PBEsol gives the (110) face of CsKPdH₂ in I4mm, #107 (6.0 Å film) a computed smallest valence-to-conduction band gap at the same k-point of 1.420 eV.